DFT results

With LAK, we obtain for the (010) surface of AlBN2 (Cm) (8.2 Å film) a conduction band minimum below the vacuum level of 2.58 eV.
With PBEsol, we obtain for BiSi2NbO8(100) (No. 119) (3.4 Å thick layer) a conduction band minimum below the vacuum level of 5.29 eV.
With PBEsol, we obtain for silica(010) (No. 33) (10.6 Å thick layer) a conduction band minimum below the vacuum level of 4.26 eV. Experimentally, SiO2 (amorphous) has an electron affinity of 0.9 eV (298 K).
With HSE06@PBE, we obtain for GeSiO4(010) (No. 65) (12.3 Å thick layer) a conduction band minimum below the vacuum level of 5.08 eV.
With PBE, we obtain for a sheet of Hf2N2IBr (remark: doubtful) a conduction band minimum below the vacuum level of 4.36 eV.
With HSE03, we obtain for In3GaAlP5(11-20) (No. 160) (6.1 Å thick layer) a conduction band minimum below the vacuum level of 4.58 eV.
With revPBE+D3, we obtain for MgCdS2(11-20) (No. 156) (8.2 Å thick layer) a conduction band minimum below the vacuum level of 3.80 eV.
Calculations on NaLuO2(001) (No. 141) (5.0 Å thick layer) with HSE06 yield a conduction band minimum below the vacuum level of 1.51 eV.